First-principles data

| Formula | Symmetry | Theory | Plasma energy ħω_p [eV] | Fermi velocity vF (rms) [×10⁵ m/s] | ρλ [×10⁻¹⁶ Ω m²] | Minimum plasma energy ħω_p [eV] | Largest principal plasma frequency [eV] | Product of bulk resistivity and mean free path (ρ0λ) along the optimal axis [×10⁻¹⁶ Ω m²] |
|---|---|---|---|---|---|---|---|---|
| La3Ag2Sn4 | C2/m | DFT-r2SCAN | 2.62 | 4.39 | 35.1 | 1.83 | 3.19 | 27.4 |